Simulation summary

Calculations on YScAgAl in F-43m with r²SCAN yield an Y 4d PDOS per atom integrated over occupied states of 2.3, a mean energy of the filled yttrium 4d states measured from the Fermi level of -2.07 eV, a Sc 3d PDOS per atom integrated over occupied states of 1.7, a mean energy of the filled scandium 3d states measured from the Fermi level of -1.59 eV, an Ag 4d PDOS per atom integrated over occupied states of 9.7 and a mean energy of the filled silver 4d states measured from the Fermi level of -5.19 eV.

Calculations on Rb2KCdCl5 in Immm with r2SCAN+rVV10 yield a Rb 4p PDOS per atom integrated over occupied states of 6.0, a centre of gravity of the occupied Rb 4p states with respect to the top of the valence band of -8.84 eV, a K 3p PDOS per atom integrated over occupied states of 6.0, a centre of gravity of the occupied K 3p states with respect to the top of the valence band of -12.20 eV, a Cd 4d PDOS per atom integrated over occupied states of 10 and a centre of gravity of the occupied Cd 4d states with respect to the top of the valence band of -6.53 eV.

Calculations on Ba8PdAu2 in C2/m with r²SCAN yield a Ba 5p PDOS per atom integrated over occupied states of 6.0, a mean energy of the filled barium 5p states measured from the Fermi level of -14.62 eV, a Pd 4d PDOS per atom integrated over occupied states of 9.7, a mean energy of the filled palladium 4d states measured from the Fermi level of -3.10 eV, an Au 5d PDOS per atom integrated over occupied states of 9.8 and a mean energy of the filled gold 5d states measured from the Fermi level of -4.74 eV.

With r²SCAN, we obtain for Sc4SbAsTe2 in P2/m a Sc 3d PDOS per atom integrated over occupied states of 1.9, a mean energy of the filled scandium 3d states measured from the Fermi level of -2.81 eV, a Sb 5s PDOS per atom integrated over occupied states of 1.6, a mean energy of the filled antimony 5s states measured from the Fermi level of -10.09 eV, a Sb 5p PDOS per atom integrated over occupied states of 4.0 and a mean energy of the filled antimony 5p states measured from the Fermi level of -3.13 eV.

With r²SCAN, we obtain for Sc4RuPt2 in R-3m a Sc 3d PDOS per atom integrated over occupied states of 1.8, a mean energy of the filled scandium 3d states measured from the Fermi level of -2.24 eV, a Ru 4d PDOS per atom integrated over occupied states of 7.6, a mean energy of the filled ruthenium 4d states measured from the Fermi level of -1.88 eV, a Pt 5d PDOS per atom integrated over occupied states of 8.9 and a mean energy of the filled platinum 5d states measured from the Fermi level of -3.99 eV.

With r²SCAN, we obtain for La3Ni2Sn4 in C2/m a La 5d PDOS per atom integrated over occupied states of 2.1, a mean energy of the filled lanthanum 5d states measured from the Fermi level of -1.91 eV, a La 4f PDOS per atom integrated over occupied states of 0.2, a mean energy of the filled lanthanum 4f states measured from the Fermi level of -1.21 eV, a Ni 3d PDOS per atom integrated over occupied states of 8.9 and a mean energy of the filled nickel 3d states measured from the Fermi level of -1.43 eV.

Calculations on Ni6PdPt12 in R-3 with r²SCAN yield a Ni 3d PDOS per atom integrated over occupied states of 8.7, a mean energy of the filled nickel 3d states measured from the Fermi level of -2.15 eV, a Pd 4d PDOS per atom integrated over occupied states of 9.2, a mean energy of the filled palladium 4d states measured from the Fermi level of -3.15 eV, a Pt 5d PDOS per atom integrated over occupied states of 9.0 and a mean energy of the filled platinum 5d states measured from the Fermi level of -3.55 eV.

With r2SCAN+rVV10, we obtain for AgCrTe4 in P2/m a Te 5p PDOS per atom integrated over occupied states of 4.3 and a mean energy of the filled tellurium 5p states measured from the Fermi level of -2.99 eV.

With r2SCAN+U, we obtain for LiFeInF6 in P42nm a F 2p PDOS per atom integrated over occupied states of 5.7 and a centre of gravity of the occupied F 2p states with respect to the top of the valence band of -5.10 eV.

With r2SCAN+U, we obtain for LiTl3Cr2Cl9 in P-3m1 a Tl 6s PDOS per atom integrated over occupied states of 2.0, a centre of gravity of the occupied Tl 6s states with respect to the top of the valence band of -4.32 eV, a Tl 6p PDOS per atom integrated over occupied states of 0.7, a Cr 3d PDOS per atom integrated over occupied states of 4.5, a centre of gravity of the occupied Cr 3d states with respect to the top of the valence band of -3.06 eV and a Cl 3p PDOS per atom integrated over occupied states of 5.5.

With r2SCAN+rVV10, we obtain for Rb2Li2US4 in C2/m a Rb 4p PDOS per atom integrated over occupied states of 6.0, a centre of gravity of the occupied Rb 4p states with respect to the top of the valence band of -11.39 eV, a U 6d PDOS per atom integrated over occupied states of 2.4, a U 5f PDOS per atom integrated over occupied states of 2.9, a centre of gravity of the occupied U 5f states with respect to the top of the valence band of -0.75 eV and a S 3p PDOS per atom integrated over occupied states of 4.9.

With r²SCAN, we obtain for ZrRe2 in P63/mmc a Zr 4d PDOS per atom integrated over occupied states of 3.0, a mean energy of the filled zirconium 4d states measured from the Fermi level of -2.51 eV, a Re 5d PDOS per atom integrated over occupied states of 5.9 and a mean energy of the filled rhenium 5d states measured from the Fermi level of -3.16 eV.